Within r2SCAN meta-GGA, Ba replacing Ge in zinc-blende Ge0.5Si0.5 is found to have a nearest-neighbour Ba–Si distance, charge state 0 of 2.85 angstrom, a displacement of Ba from the lattice site in charge state 0 of 1.28 angstrom, a nearest-neighbour Ba–Si distance, charge state -1 of 3.05 angstrom, a displacement of Ba from the lattice site in charge state -1 of 1.25 angstrom, a nearest-neighbour Ba–Si distance, charge state -2 of 3.06 angstrom and a displacement of Ba from the lattice site in charge state -2 of 1.24 angstrom.
Within DD-RSH-CAM, a substitutional Ba atom in Si is found to have a nearest-neighbour Ba–Si distance, charge state +1 of 2.86 angstrom, a displacement of Ba from the lattice site in charge state +1 of 1.19 angstrom, a nearest-neighbour Ba–Si distance, charge state 0 of 2.87 angstrom, a displacement of Ba from the lattice site in charge state 0 of 1.20 angstrom, a nearest-neighbour Ba–Si distance, charge state -1 of 3.00 angstrom and a displacement of Ba from the lattice site in charge state -1 of 1.20 angstrom.